Computed values

According to B3LYP-D4/C-PCM, the first transition state in the aqueous cleavage of the Si-C bond of SiF3-CH2SiH3 (a cluster model of SiC or SiCO) by water (helped by NH3) (3 further explicit waters, etchant at 1 mol/L, associative path; at this point: Si-O forms and H transfer) has a r(Si–C_leaving) of 1.812 Å, an absolute value of the imaginary frequency of 35 cm⁻¹, a r(Si–O, forming) of 3.281 Å and an angle between the forming bond and the leaving-group bond of 80 deg.